First-principles data

- dipolar dissociation (DD) channel e⁻ + BCl<sub>2</sub>(AsH<sub>3</sub>) → Cl⁻ + [BCl(AsH<sub>3</sub>)]⁺ + e⁻ (gas phase): B2GP-PLYP-D3(BJ)//ωB97X-D3(BJ) (remark: not checked against measurements) thermochemical threshold energy at 0 K 7.51 eV
- HCHO adsorbate on a clean NiSi(010) substrate, space group Pnma (No. 62, standard setting), b shortest, coverage 0.89 per nm², intact: r2SCAN+rVV10 (remark: the thin slab distorts; the surface is metastable, as it has a lower form) net Bader charge on the adsorbate -1.46 e, work function change on adsorption -0.05 eV
- bcc molybdenum, vacancy-mediated gold diffusion on the molybdenum sublattice, path: the lowest for long-range travel: RPBE (remark: the same calculation in PBEsol missed its lab check) lowest principal value of the saddle's elastic dipole less the ground state's orientation average (positive if it expands the crystal) -2.5 eV, middle principal value of the saddle's elastic dipole less the ground state's orientation average (positive if it expands the crystal) 1.3 eV, highest principal value of the saddle's elastic dipole less the ground state's orientation average (positive if it expands the crystal) 4.1 eV
- clean GaN (10-10) facet, neutral Zn atom on Ga's site, 1.32 nm² cell: HSE06-D3(BJ)//r2SCAN+rVV10 (remark: r2SCAN+rVV10 missed its lab check; a carrier lies partly on the slab's underside) segregation energy from the sixth atomic layer to the top atomic layer (negative if favourable) -1.56 eV, segregation energy from the sixth atomic layer to the second atomic layer (negative if favourable) -0.18 eV, segregation energy from the sixth atomic layer to the third atomic layer (negative if favourable) -0.47 eV, segregation energy from the sixth atomic layer to the fourth atomic layer (negative if favourable) -0.25 eV
- 6.25 cat.% Sr-doped tetragonal (P42/nmc) HfO<sub>2</sub> with charge-compensating vacancies on 3.12% of the oxygen sites and the dopants filling consecutive cation planes perpendicular to the c axis of the polar phase, stress-free, Hf30Sr2O62 cell: r2SCAN+rVV10 (remark: the tetragonal cell is distorted, and is tetragonal only on average) volume per cation site 33.48 Å³
- reaction CFClBrI(g) + e⁻ → CFClI⁺(g) + Br(g) + 2e⁻: PBE0-D3(BJ)//ωB97X-D3(BJ) thermochemical threshold energy at 0 K 10.33 eV
- single Au atom adsorbed on Cu(111): RPBE (remark: the same calculation in r2SCAN+rVV10 missed its lab check on metal adatoms) adsorption energy from the free atom (negative if bound) -2.457 eV
- amorphous SiO2 with 4.1 OH per nm², MoO2Cl2 adsorbed on a full inhibitor layer of pivalic acid (bound by tBuCOOH + OH* → C5H9O2* + H2O; 2.8 per nm²), 1.45 nm² cell: rev-vdW-DF2//r2SCAN+rVV10 (remark: not checked against measurements; one patch of a glass that a learned potential made; the slab has a lower form) molecular adsorption energy (negative if bound) -0.49 eV
- amorphous indium gallium zinc oxide with an atomic ratio of In:Ga:Zn = 1:2:1, Ga atom (with a share of the trapped electrons; neighbours O at 1.84, 1.90 and 1.92 Å; nearest metal In at 2.67 Å; 1.55 Å from the defect) at an O vacancy holding one H (charge -1; as H on metal; the missing O was bonded to 2 In and 1 Ga; nearest metals Ga at 1.6 Å, In at 1.9 Å, In at 2.3 Å, In at 3.2 Å and Zn at 3.3 Å): r²SCAN (remark: a learned potential made the glass; metals trap two of the electrons, and in HSE06 such forms are almost never as stable as charge +1) gain of s electrons in the atom's sphere (relative to the same atom without the defect) 0.08
- amorphous In-Ga-Zn oxide (In:Ga:Zn = 2:1:2), O atom (bonded to 1 In, 1 Ga and 2 Zn; 2.79 Å from the defect) at an O vacancy holding one H (charge +1; as H on metal; the missing O was bonded to 1 In, 1 Ga and 1 Zn; nearest metals Ga at 1.8 Å, Zn at 1.9 Å, In at 2.2 Å, In at 3.5 Å and Ga at 3.5 Å): HSE06 on r2SCAN geometries (remark: such values missed their lab check; a learned potential made the glass) quadrupole coupling C_Q of ¹⁷O 3.45 MHz
- Pca2_1 Hf<sub>0.5</sub>Zr<sub>0.5</sub>O<sub>2</sub> (001) slab in vacuum (6 cation layers), polar axis c, Hf and Zr in alternate planes, with 1 H2O taken up on each face and 1 × (H⁺ taken off on the positive face and H⁺ added on the negative face) per 26 Å² cell: one-shot HSE06 on r2SCAN+rVV10 orbitals and geometries (remark: not checked against measurements) surface energy (mean of both faces, relative to the crystal and free H2O at 0 K) 0.7 J/m2, energy relative to the bulk monoclinic (P21/c) phase and free H2O at 0 K 259.5 meV per cation, energy of the crystal that it was cut from relative to the bulk monoclinic (P21/c) phase 66.7 meV per cation
- cubic boron monoarsenide, N<sub>i</sub>, charge -1: HSE (remark: from a small supercell, whose images affect the defect strongly; rough, as it relaxed to another structure than r2SCAN's; that move may be an artifact of one k-point; rough, as its distortion may be an artifact of one k-point) distance from N to B (the nearest B) 1.39 Å, distance from N to As (the nearest As) 1.72 Å, distance from N to As (the 2nd nearest As) 2.29 Å, distance from N to B (the 2nd nearest B) 2.52 Å
- W(110) (clean surface), reaction [C5H13O2Si]* + Hf(OtBu)4 → OtBu* + [C5H13O2Si]Hf(OtBu)3* (Hf(OtBu)4 = tetrakis(tert-butoxo)hafnium) at a full inhibitor layer of trimethoxy(propyl)silane (bound by Si(nPr)(OMe)3 → SiC5H13O2* + CH2O* + ½ H2; 2.0 per nm²), 1.48 nm² cell, gas at 10 Pa: transition-state theory on r2SCAN+rVV10 (remark: not checked against measurements; from a constrained structure, not a true saddle; with estimated vibrations) log10 of the prefactor of the reaction from the adsorbed state in s⁻¹ (250 °C) 9.7, log10 of the rate constant of the reaction from the adsorbed state in s⁻¹ (250 °C) -41.2
- gas-phase reaction InCp → In + Cp: r2SCAN-D4//PBE0-D3(BJ) (remark: not checked against measurements; spin-orbit coupling is treated only roughly) bond dissociation enthalpy at 298 K 303.6 kJ/mol
- tetragonal tungsten silicide (space group I4/mmm, no. 139), random distribution of interstitial oxygen, 12.2 per 100 lattice sites, atoms at rest, averaged over directions: PBEsol + Kubo-Greenwood (remark: not checked against measurements; the true value may be far higher, owing to localization; the host has few or slow carriers, so it may be off severalfold) residual resistivity 674 μΩ cm, residual resistivity per defect concentration 55 μΩ cm per % of sites
- gas-phase reaction Hf(CH3O)3Cp + Si(NH2)4 → Hf(NHSi(NH2)3)(CH3O)3 + CpH, second reactant: a molecular model of an amino group; surface modeled: silicon nitride: PBE0-D3(BJ)//ωB97X-D3(BJ) (remark: not checked against measurements; another of the model's groups binds in the highest saddle, which may lie too low) activation enthalpy at 298 K (from separated reactants, singlet path) 43.1 kJ/mol